Calculated properties

Calculations on the (100) ordered In₀.₂Ga₀.₈Sb surface (Imm2, orthorhombic) (4.4 Å thick film) with HSE06 yield a theoretical band gap of 1.54 eV.

Calculations on Ba₄IrRh₃Sb₄F₄ (I4̄2m, tetragonal) with r2SCAN yield a theoretical band gap of 0.00 eV.

With PBEsol, we obtain for the (112̄0) intermetallic RuCo₃Ni₃ surface (R3m, rhombohedral) (3.8 Å thick film) a theoretical band gap of 0.00 eV.

Calculations on the (112̄0) face of zirconium titanium niobium nitride Zr₂TiNbN₄ (P6̄m2, hexagonal) (4.6 Å thick film) with HSE06 yield a theoretical band gap of 0.00 eV.

Calculations on the (112̄0) face of tantalum ruthenium nickel silicide Ta₂RuNiSi₂ (R3m, rhombohedral) (4.1 Å thick film) with HSE06 yield a theoretical band gap of 0.23 eV.

Calculations on the (110) face of lanthanum platinum arsenide LaPtAs (I4₁md, tetragonal) (5.9 Å thick film) with HSE06 yield a theoretical band gap of 0.65 eV.

With PBEsol, we obtain for intermetallic SrMgPdAg (R3m, rhombohedral) a theoretical band gap of 0.00 eV.

Calculations on AlOCl (Pca21) with HSE06+D3 yield a theoretical band gap of 5.69 eV.